DFT results

* double perovskite Ca$_{2}$AlTaO$_{6}$: DFT-r2SCAN density 5.77 g/cm³, energy above competing phases -31 meV/atom, cohesive energy 6.64 eV/atom
* La$_{16}$NiAu$_{23}$Al$_{7}$At [P1, triclinic]: DFT-r2SCAN theoretical band gap 0.00 eV
* Zr2Fe3Pd [R-3m], (10-17) surface: DFT-r2SCAN surface energy 2.20 J/m2
* Rh2(TeO3)3 [Pnma]: DFT-r2SCAN shear modulus 45 GPa, Young's modulus 115 GPa